Au4SnSb3 (Imm2) | r²SCAN (remark: metallic, and in good metals electrons carry most of the heat) | ratio of bulk modulus to shear modulus: 4.95 | longitudinal acoustic velocity: 3.21 km/s | transverse sound velocity: 1.28 km/s | v_m: 1.45 km/s | Debye temperature θ_D: 151 K | minimum lattice thermal conductivity κ_min: 0.39 W/m·K
GaIn2Au5 (P1, triclinic) | r²SCAN (remark: metallic, and in good metals electrons carry most of the heat) | ratio of bulk modulus to shear modulus: 6.05 | longitudinal acoustic velocity: 2.76 km/s | transverse sound velocity: 1.02 km/s | v_m: 1.15 km/s | Debye temperature θ_D: 127 K | minimum lattice thermal conductivity κ_min: 0.37 W/m·K
Ga4Sc4Y5 (I4/m, tetragonal) | r²SCAN (remark: metallic, and in good metals electrons carry most of the heat) | ratio of bulk modulus to shear modulus: 2.60 | longitudinal acoustic velocity: 4.35 km/s | transverse sound velocity: 2.20 km/s | v_m: 2.46 km/s | Debye temperature θ_D: 252 K | minimum lattice thermal conductivity κ_min: 0.58 W/m·K
wurtzite InSb | r2SCAN+rVV10 | ratio of bulk modulus to shear modulus: 2.06 | longitudinal acoustic velocity: 3.65 km/s | transverse sound velocity: 1.98 km/s | v_m: 2.21 km/s | Debye temperature θ_D: 202 K | minimum lattice thermal conductivity κ_min: 0.40 W/m·K [measured: InSb (F-43m): longitudinal speed of sound = 3.66 km/s (298 K), transverse speed of sound = 1.91 km/s (293 K); InSb (zincblende, F-43m): Debye temperature = 200 K (0 K)]
Al2La6SiSe14 (P3, trigonal) | r2SCAN+rVV10 | ratio of bulk modulus to shear modulus: 2.01 | longitudinal acoustic velocity: 4.08 km/s | transverse sound velocity: 2.23 km/s | v_m: 2.49 km/s | Debye temperature θ_D: 250 K | minimum lattice thermal conductivity κ_min: 0.54 W/m·K
NiCu6Au (P4/mmm) | r²SCAN (remark: metallic, and in good metals electrons carry most of the heat) | ratio of bulk modulus to shear modulus: 2.85 | longitudinal acoustic velocity: 4.78 km/s | transverse sound velocity: 2.34 km/s | v_m: 2.62 km/s | Debye temperature θ_D: 341 K | minimum lattice thermal conductivity κ_min: 1.0 W/m·K
Zn6Mg6Ca (Immm, orthorhombic) | r²SCAN (remark: metallic, and in good metals electrons carry most of the heat) | ratio of bulk modulus to shear modulus: 1.49 | longitudinal acoustic velocity: 5.13 km/s | transverse sound velocity: 3.05 km/s | v_m: 3.38 km/s | Debye temperature θ_D: 380 K | minimum lattice thermal conductivity κ_min: 0.89 W/m·K
In2Li2Te3Se (C2, monoclinic) | r2SCAN+rVV10 | ratio of bulk modulus to shear modulus: 2.37 | longitudinal acoustic velocity: 3.12 km/s | transverse sound velocity: 1.62 km/s | v_m: 1.81 km/s | Debye temperature θ_D: 172 K | minimum lattice thermal conductivity κ_min: 0.36 W/m·K
trirutile Ta2MgO6 | r²SCAN | ratio of bulk modulus to shear modulus: 1.92 | longitudinal acoustic velocity: 6.50 km/s | transverse sound velocity: 3.61 km/s | v_m: 4.02 km/s | Debye temperature θ_D: 531 K | minimum lattice thermal conductivity κ_min: 1.5 W/m·K
Ta2Ba3S7 (I4/mmm, tetragonal) | r2SCAN+rVV10 (remark: metallic, and in good metals electrons carry most of the heat) | ratio of bulk modulus to shear modulus: 1.99 | longitudinal acoustic velocity: 4.88 km/s | transverse sound velocity: 2.68 km/s | v_m: 2.98 km/s | Debye temperature θ_D: 306 K | minimum lattice thermal conductivity κ_min: 0.68 W/m·K
RuScLaGe2 (I-4m2, tetragonal) | r²SCAN (remark: metallic, and in good metals electrons carry most of the heat) | ratio of bulk modulus to shear modulus: 2.20 | longitudinal acoustic velocity: 4.92 km/s | transverse sound velocity: 2.62 km/s | v_m: 2.93 km/s | Debye temperature θ_D: 319 K | minimum lattice thermal conductivity κ_min: 0.76 W/m·K
GaIr2La2 (C2/c, monoclinic) | r²SCAN (remark: metallic, and in good metals electrons carry most of the heat) | ratio of bulk modulus to shear modulus: 4.10 | longitudinal acoustic velocity: 3.57 km/s | transverse sound velocity: 1.53 km/s | v_m: 1.73 km/s | Debye temperature θ_D: 183 K | minimum lattice thermal conductivity κ_min: 0.47 W/m·K
Ga2RuLa6 (P-62m, hexagonal) | r²SCAN (remark: metallic, and in good metals electrons carry most of the heat) | ratio of bulk modulus to shear modulus: 3.66 | longitudinal acoustic velocity: 3.15 km/s | transverse sound velocity: 1.41 km/s | v_m: 1.59 km/s | Debye temperature θ_D: 154 K | minimum lattice thermal conductivity κ_min: 0.35 W/m·K
ZnIn2Te3Se (P1) | r2SCAN+rVV10 | ratio of bulk modulus to shear modulus: 1.83 | longitudinal acoustic velocity: 3.16 km/s | transverse sound velocity: 1.78 km/s | v_m: 1.98 km/s | Debye temperature θ_D: 186 K | minimum lattice thermal conductivity κ_min: 0.37 W/m·K
C10H8CuN2O6PV (P-1, triclinic) | r2SCAN+rVV10 | ratio of bulk modulus to shear modulus: 2.40 | longitudinal acoustic velocity: 3.97 km/s | transverse sound velocity: 2.05 km/s | v_m: 2.30 km/s | Debye temperature θ_D: 313 K | minimum lattice thermal conductivity κ_min: 0.94 W/m·K
cubic perovskite ZrPbO3 | r²SCAN | ratio of bulk modulus to shear modulus: 2.00 | longitudinal acoustic velocity: 5.96 km/s | transverse sound velocity: 3.27 km/s | v_m: 3.64 km/s | Debye temperature θ_D: 446 K | minimum lattice thermal conductivity κ_min: 1.2 W/m·K
InAuMg3 (Pm-3m, cubic) | r²SCAN (remark: metallic, and in good metals electrons carry most of the heat) | ratio of bulk modulus to shear modulus: 2.74 | longitudinal acoustic velocity: 3.83 km/s | transverse sound velocity: 1.90 km/s | v_m: 2.13 km/s | Debye temperature θ_D: 231 K | minimum lattice thermal conductivity κ_min: 0.57 W/m·K
Pd8La (I4/mmm, tetragonal) | r²SCAN (remark: metallic, and in good metals electrons carry most of the heat) | ratio of bulk modulus to shear modulus: 4.15 | longitudinal acoustic velocity: 4.16 km/s | transverse sound velocity: 1.78 km/s | v_m: 2.01 km/s | Debye temperature θ_D: 235 K | minimum lattice thermal conductivity κ_min: 0.66 W/m·K
PdCa2BaO5 (Immm, orthorhombic) | r²SCAN | ratio of bulk modulus to shear modulus: 1.73 | longitudinal acoustic velocity: 6.43 km/s | transverse sound velocity: 3.68 km/s | v_m: 4.09 km/s | Debye temperature θ_D: 506 K | minimum lattice thermal conductivity κ_min: 1.3 W/m·K
Fe6CaGe6 (P6/mmm, hexagonal) | r²SCAN (remark: metallic, and in good metals electrons carry most of the heat) | ratio of bulk modulus to shear modulus: 1.46 | longitudinal acoustic velocity: 5.63 km/s | transverse sound velocity: 3.37 km/s | v_m: 3.73 km/s | Debye temperature θ_D: 457 K | minimum lattice thermal conductivity κ_min: 1.2 W/m·K
Na5Ti2Si2O9(PO4) (P-1) | r²SCAN | ratio of bulk modulus to shear modulus: 1.82 | longitudinal acoustic velocity: 7.22 km/s | transverse sound velocity: 4.07 km/s | v_m: 4.53 km/s | Debye temperature θ_D: 593 K | minimum lattice thermal conductivity κ_min: 1.7 W/m·K
C4H4BrN2NaO3 (C2/c, monoclinic) | r2SCAN+rVV10 | ratio of bulk modulus to shear modulus: 2.14 | longitudinal acoustic velocity: 4.09 km/s | transverse sound velocity: 2.20 km/s | v_m: 2.45 km/s | Debye temperature θ_D: 326 K | minimum lattice thermal conductivity κ_min: 0.94 W/m·K
BiCuSe2 (Pnma) | r2SCAN+rVV10 | ratio of bulk modulus to shear modulus: 2.44 | longitudinal acoustic velocity: 3.30 km/s | transverse sound velocity: 1.70 km/s | v_m: 1.90 km/s | Debye temperature θ_D: 195 K | minimum lattice thermal conductivity κ_min: 0.44 W/m·K
BiSb3Se6 (P21/m) | r2SCAN+rVV10 | ratio of bulk modulus to shear modulus: 3.13 | longitudinal acoustic velocity: 2.66 km/s | transverse sound velocity: 1.26 km/s | v_m: 1.41 km/s | Debye temperature θ_D: 138 K | minimum lattice thermal conductivity κ_min: 0.31 W/m·K